DFT results

compound & symmetry & system & functional & DOS within ~0.4 eV of E_F [states/eV per atom] \\
\hline
Al3Ni2Pt & Cmmm, No. 65 & Ga_Al (14-fold site), doped with 16.7% gallium & rev-vdW-DF2 & 0.396 \\